Calculated properties

| crystal | space group | functional | hole self-trapping energy [eV] | self-trapped hole level depth [eV] |
|---|---|---|---|---|
| BCa$_3$O$_3$P | P6$_3$/mmc, hexagonal | r2SCAN+rVV10 | 0.26 | 0.77 |